First-principles data

When La2Au4InAl3 (#115) is calculated with r2SCAN, the real part of the dielectric constant at a wavelength of 633 nm is -4.4 and the absorptive part ε2 of the complex permittivity for 633 nm light is 17.
We ran r2SCAN on ZrPt9In2 (#123) and found that its real part of the dielectric constant at a wavelength of 633 nm is 6.9 and its absorptive part ε2 of the complex permittivity for 633 nm light is 43.
We ran r2SCAN on Ru2GaGe (P4/mmm) and found that its real part of the dielectric constant at a wavelength of 633 nm is 7.1 and its absorptive part ε2 of the complex permittivity for 633 nm light is 8.0.
We ran r2SCAN on BaLaPd10 (#47) and found that its real part of the dielectric constant at a wavelength of 633 nm is -3.5 and its absorptive part ε2 of the complex permittivity for 633 nm light is 20.
We ran r2SCAN on LaAu2Al2 (#129) and found that its real part of the dielectric constant at a wavelength of 633 nm is -3.2 and its absorptive part ε2 of the complex permittivity for 633 nm light is 13.
When CaC18 (P-62m) is calculated with r2SCAN+rVV10, the real part of the dielectric constant at a wavelength of 633 nm is -1.7 and the absorptive part ε2 of the complex permittivity for 633 nm light is 2.3.
We ran r2SCAN on LaPt3Ge2 (P63/mmc) and found that its real part of the dielectric constant at a wavelength of 633 nm is -1.7 and its absorptive part ε2 of the complex permittivity for 633 nm light is 12.
We ran r2SCAN on Y4Rh2In5 (#10) and found that its real part of the dielectric constant at a wavelength of 633 nm is -7.8 and its absorptive part ε2 of the complex permittivity for 633 nm light is 14.
We ran r2SCAN on WCrRuPt (#47) and found that its real part of the dielectric constant at a wavelength of 633 nm is -4.5 and its absorptive part ε2 of the complex permittivity for 633 nm light is 38.
When HfZr4Zn3 (#123) is calculated with r2SCAN, the real part of the dielectric constant at a wavelength of 633 nm is 2.3 and the absorptive part ε2 of the complex permittivity for 633 nm light is 26.
We ran r2SCAN on La6CO5 (#12) and found that its real part of the dielectric constant at a wavelength of 633 nm is -1.2 and its absorptive part ε2 of the complex permittivity for 633 nm light is 2.8.
When BaSn4Sb2 (#166) is calculated with r2SCAN+rVV10, the real part of the dielectric constant at a wavelength of 633 nm is -7.3 and the absorptive part ε2 of the complex permittivity for 633 nm light is 32.
When Ag4ZnSn (#123) is calculated with r2SCAN, the real part of the dielectric constant at a wavelength of 633 nm is -25 and the absorptive part ε2 of the complex permittivity for 633 nm light is 18.
When La2Pt3As (Fmmm) is calculated with r2SCAN, the real part of the dielectric constant at a wavelength of 633 nm is 1.4 and the absorptive part ε2 of the complex permittivity for 633 nm light is 20.
When HoRhSi (#62) is calculated with r2SCAN, the real part of the dielectric constant at a wavelength of 633 nm is 5.6 and the absorptive part ε2 of the complex permittivity for 633 nm light is 13.
We ran r2SCAN on LaZn2Al6 (#123) and found that its real part of the dielectric constant at a wavelength of 633 nm is -19 and its absorptive part ε2 of the complex permittivity for 633 nm light is 43.
When Sc6Ga5Al (Immm) is calculated with r2SCAN, the real part of the dielectric constant at a wavelength of 633 nm is -1.6 and the absorptive part ε2 of the complex permittivity for 633 nm light is 28.
We ran r2SCAN on YMg3Al8 (#156) and found that its real part of the dielectric constant at a wavelength of 633 nm is -22 and its absorptive part ε2 of the complex permittivity for 633 nm light is 29.
We ran r2SCAN+rVV10 on Th2Al2Se (#166) and found that its real part of the dielectric constant at a wavelength of 633 nm is -2.3 and its absorptive part ε2 of the complex permittivity for 633 nm light is 14.
We ran r2SCAN on CaSc2GaO (P4/mmm) and found that its real part of the dielectric constant at a wavelength of 633 nm is 1.4 and its absorptive part ε2 of the complex permittivity for 633 nm light is 24.
When Mg8PtCu2 (#12) is calculated with r2SCAN, the real part of the dielectric constant at a wavelength of 633 nm is -21 and the absorptive part ε2 of the complex permittivity for 633 nm light is 21.
We ran r2SCAN on Y2MgIn9 (P4/mmm) and found that its real part of the dielectric constant at a wavelength of 633 nm is -27 and its absorptive part ε2 of the complex permittivity for 633 nm light is 25.
When SrRhIrGe2 (#129) is calculated with r2SCAN, the real part of the dielectric constant at a wavelength of 633 nm is -6.9 and the absorptive part ε2 of the complex permittivity for 633 nm light is 14.
We ran r2SCAN on Pt2ZrIn (#225) and found that its real part of the dielectric constant at a wavelength of 633 nm is 0.50 and its absorptive part ε2 of the complex permittivity for 633 nm light is 7.9.
We ran r2SCAN on YSc2MgO (#123) and found that its real part of the dielectric constant at a wavelength of 633 nm is 0.97 and its absorptive part ε2 of the complex permittivity for 633 nm light is 17.
We ran r2SCAN+rVV10 on rocksalt indium(II) telluride and found that its real part of the dielectric constant at a wavelength of 633 nm is 9.8 and its absorptive part ε2 of the complex permittivity for 633 nm light is 3.6.
We ran r2SCAN on Ti4InSnN2 (P-6m2) and found that its real part of the dielectric constant at a wavelength of 633 nm is 2.0 and its absorptive part ε2 of the complex permittivity for 633 nm light is 24.
When La3FeBi (R3m) is calculated with r2SCAN+rVV10, the real part of the dielectric constant at a wavelength of 633 nm is 7.6 and the absorptive part ε2 of the complex permittivity for 633 nm light is 18.
When LaPd5Ga7 (Imm2) is calculated with r2SCAN, the real part of the dielectric constant at a wavelength of 633 nm is -6.2 and the absorptive part ε2 of the complex permittivity for 633 nm light is 19.
We ran r2SCAN on ZrNi6In (P4/mmm) and found that its real part of the dielectric constant at a wavelength of 633 nm is -15 and its absorptive part ε2 of the complex permittivity for 633 nm light is 29.
When Zr5Zn3 (Cmmm) is calculated with r2SCAN, the real part of the dielectric constant at a wavelength of 633 nm is -6.0 and the absorptive part ε2 of the complex permittivity for 633 nm light is 22.
We ran r2SCAN on Y3Rh2Ga4 (C2/m) and found that its real part of the dielectric constant at a wavelength of 633 nm is -5.5 and its absorptive part ε2 of the complex permittivity for 633 nm light is 17.